Simulation summary

We ran PBEsol on rescaled r2SCAN geometries on the Mn-H pair (Mn on Cu's site and interstitial H) in CuAl2 (I4/mcm) (θ phase structure, 96-site supercell, 1.60 Å apart, sharing 3 host neighbours, H beside 3 Al) (remark: not checked against measurements; the functionals find different magnetic states; may not be converged with the k-mesh) and found that its binding energy (positive if they attract) is 0.327 eV.
When (Al, Ta) co-doped monoclinic Hf₀.₅Zr₀.₅O₂ (P21/c) with 6.25% Al and 6.25% Ta on the cation sites (ε_xx = ε_yy = 0% referred to the polar phase's (001) plane, this phase's own lowest-energy orientation, one SQS realization, Hf₁₄Zr₁₄Al₂Ta₂O₆₄) is calculated with HSE06 on r2SCAN+rVV10 geometries (remark: not checked against measurements), the energy relative to the polar Pca21 film is -43.4 meV per formula unit.